First-principles data

With r2SCAN, we obtain for AgAu₄Zn₇ [P1̄, #2] a worst-axis resistivity scaling figure of merit ρ0 × λ of 17.3 ×10⁻¹⁶ Ω m².
With r2SCAN, we obtain for Zr₅AlSb₃ [P6₃/mcm, #193] a worst-axis resistivity scaling figure of merit ρ0 × λ of 34.0 ×10⁻¹⁶ Ω m².
With r2SCAN, we obtain for Cu₁₂ZnGe₃ [P4/mmm, #123] a worst-axis resistivity scaling figure of merit ρ0 × λ of 10.5 ×10⁻¹⁶ Ω m².
Calculations on La₂VN₂ [C2/m, #12] with r2SCAN yield a worst-axis resistivity scaling figure of merit ρ0 × λ of 39.5 ×10⁻¹⁶ Ω m².
Calculations on MnNi₇Bi₂As₂ [I4/mmm, #139] with r2SCAN yield a worst-axis resistivity scaling figure of merit ρ0 × λ of 33.3 ×10⁻¹⁶ Ω m² and a spin polarization of the current of -2 %.
With r2SCAN, we obtain for La₃ZnGe [P1̄, #2] a worst-axis resistivity scaling figure of merit ρ0 × λ of 64.4 ×10⁻¹⁶ Ω m² and a spin polarization of the current of 28 %.
Calculations on Ca₈NiCu₂ [C2/m, #12] with r2SCAN+rVV10 yield a worst-axis resistivity scaling figure of merit ρ0 × λ of 35.9 ×10⁻¹⁶ Ω m².
With r2SCAN, we obtain for Sc₃Ir₂Ga₄ [C2/m, #12] a worst-axis resistivity scaling figure of merit ρ0 × λ of 21.0 ×10⁻¹⁶ Ω m².
With r2SCAN, we obtain for CoIr₆Zn [C2/m, #12] a worst-axis resistivity scaling figure of merit ρ0 × λ of 23.3 ×10⁻¹⁶ Ω m².
With r2SCAN, we obtain for Pd₂Pt₅In [Pbam, #55] a worst-axis resistivity scaling figure of merit ρ0 × λ of 12.9 ×10⁻¹⁶ Ω m².
Calculations on TiPdZn [P6₃/mmc, #194] with r2SCAN yield a worst-axis resistivity scaling figure of merit ρ0 × λ of 21.1 ×10⁻¹⁶ Ω m².
Calculations on Ti₈CoGa₂ [Immm, #71] with r2SCAN yield a worst-axis resistivity scaling figure of merit ρ0 × λ of 107 ×10⁻¹⁶ Ω m².
Calculations on Ag₃Au₂Zn₈ [R3̄m, #166] with r2SCAN yield a worst-axis resistivity scaling figure of merit ρ0 × λ of 15.1 ×10⁻¹⁶ Ω m².
With r2SCAN, we obtain for Ca₂Ir₃In₉ [Cmcm, #63] a worst-axis resistivity scaling figure of merit ρ0 × λ of 35.1 ×10⁻¹⁶ Ω m².
With r2SCAN, we obtain for V₂WMo [P4/mmm, #123] a worst-axis resistivity scaling figure of merit ρ0 × λ of 6.33 ×10⁻¹⁶ Ω m².
With r2SCAN, we obtain for MoNiAs₂ [P6₃/mmc, #194] a worst-axis resistivity scaling figure of merit ρ0 × λ of 20.6 ×10⁻¹⁶ Ω m².
Calculations on FeNiGe [P2₁/m, #11] with r2SCAN yield a worst-axis resistivity scaling figure of merit ρ0 × λ of 19.5 ×10⁻¹⁶ Ω m² and a spin polarization of the current of 49 %.
Calculations on YGa₂Sn [P4/mmm, #123] with r2SCAN yield a worst-axis resistivity scaling figure of merit ρ0 × λ of 11.1 ×10⁻¹⁶ Ω m².
Calculations on CsPtUO₆ [Imma, #74] with r2SCAN yield a worst-axis resistivity scaling figure of merit ρ0 × λ of 79.6 ×10⁻¹⁶ Ω m².
Calculations on YPtAuZn [R3m, #160] with r2SCAN yield a worst-axis resistivity scaling figure of merit ρ0 × λ of 19.1 ×10⁻¹⁶ Ω m².
With r2SCAN, we obtain for Ru3Pt2 [C2/m] a worst-axis resistivity scaling figure of merit ρ0 × λ of 6.46 ×10⁻¹⁶ Ω m².
Calculations on Mg₃Pd₂Al₉ [Immm, #71] with r2SCAN yield a worst-axis resistivity scaling figure of merit ρ0 × λ of 18.8 ×10⁻¹⁶ Ω m².
Calculations on Sc₄Cu₂AgAl [R3̄m, #166] with r2SCAN yield a worst-axis resistivity scaling figure of merit ρ0 × λ of 17.6 ×10⁻¹⁶ Ω m².
With r2SCAN, we obtain for V₂ZnC MAX phase a worst-axis resistivity scaling figure of merit ρ0 × λ of 28.2 ×10⁻¹⁶ Ω m².